Simulation summary

Within DFT-HSE06, RbLuF₄ (Cmcm) is found to have a calculated smallest valence-to-conduction band separation at the same k-point of 8.14 eV, a calculated Eg^SOC of 8.05 eV and a calculated minimum direct band gap with spin-orbit coupling of 8.05 eV.

Within DFT-HSE06, Rb6AlP3 (P21/m) is found to have a calculated smallest valence-to-conduction band separation at the same k-point of 1.36 eV and a calculated Eg^SOC of 1.24 eV.

Within DFT-HSE06, K₅H₃Cl₂ (C2/m) is found to have a calculated smallest valence-to-conduction band separation at the same k-point of 4.85 eV and a calculated Eg^SOC of 4.55 eV.

Within DFT-HSE06, Li₃Rh₂NpSe₆ (C2/m) is found to have a calculated smallest valence-to-conduction band separation at the same k-point of 1.35 eV.

Within DFT-r2SCAN, Cd₂Pt₃O₈ (R3̄m) is found to have a calculated smallest valence-to-conduction band separation at the same k-point of 1.99 eV and a calculated Eg^SOC of 1.99 eV.

RbNiScCl₆ (P312) was studied in DFT-HSE06, where its calculated smallest valence-to-conduction band separation at the same k-point equals 4.92 eV.

Within DFT-HSE06, NaCrTiS4 (Cm) is found to have a calculated smallest valence-to-conduction band separation at the same k-point of 1.15 eV.

Within GW (G0W0@r2SCAN), MgZnSe₂ (P4̄m2) is found to have a calculated smallest valence-to-conduction band separation at the same k-point of 3.58 eV, a QP weight at the VBM of 0.78, a QP weight at the CBM of 0.81, a calculated Eg^SOC of 3.46 eV and a calculated minimum direct band gap with spin-orbit coupling of 3.46 eV.

Na2CoSe2 (Ibam) was studied in DFT-HSE06, where its calculated smallest valence-to-conduction band separation at the same k-point equals 3.23 eV.

PtSnS4 (C2/m) was studied in DFT-HSE06, where its calculated smallest valence-to-conduction band separation at the same k-point equals 2.38 eV, its calculated Eg^SOC equals 1.99 eV and its calculated minimum direct band gap with spin-orbit coupling equals 2.40 eV.

C₁₆H₁₂N₂O (P1) was studied in DFT-HSE06, where its calculated smallest valence-to-conduction band separation at the same k-point equals 3.81 eV and its calculated Eg^SOC equals 3.78 eV.

Li₈TcO₆ (R3̄) was studied in DFT-HSE06, where its calculated smallest valence-to-conduction band separation at the same k-point equals 3.52 eV.